First-principles data

r²SCAN run on GeIn₂MgN₄ (space group Pmm2, #25) finished: density = 5.966 g/cm³, mean distance to the nearest neighbour = 2.023 Å, lattice constant a = 3.513 Å, lattice constant b = 4.620 Å, lattice constant c = 6.561 Å, mean distance from the Ge site to its 5 nearest neighbours = 2.097 Å